Calculated properties

At the r2SCAN level, Cu$_\text{Ag}$ in tetragonal InZnAg$_{2}$ [I4/mmm] (1 out of 16) shows a lattice constant a of 4.200 Å, a lattice constant c of 7.973 Å, a mean distance from the doped site to its 12 nearest neighbours of 2.861 Å and a change in volume per atom of -1.110 %. At the optB88-vdW level, hexagonal Sn$_{2}$Cu$_{2}$Pd [P$\bar{6}$m2] (remark: doubtful: it includes the strain energy of another functional's geometry) shows a formation energy of -0.01 eV/atom. According to TM, P$_\text{N}$ (site 2 of 3) in monoclinic Zr$_{2}$Hf$_{4}$CN$_{5}$ [C2/m] (1 out of 15) has a density of states within about 0.4 eV of the Fermi level of 0.294 states/eV per atom. According to r2SCAN, a tetragonal Sn$_{4}$Au$_{5}$Cu(110) slab [I4] (17.8 Å thick film) has a density of states within about 0.2 eV of the Fermi level of 0.388 states/eV per atom.